compound  space group  method  electronic contribution to the dielectric constant from r2SCAN
CuAlSi₂N₄  Pc, monoclinic  r²SCAN  5.01
K₃NbTeS₃  Pm, monoclinic  r²SCAN  4.10
Dy2ScAlO6  P21/c  r²SCAN  4.14
SeO2  P42/mbc  r²SCAN  3.92
TaAsO₅  C2, monoclinic  r²SCAN  3.57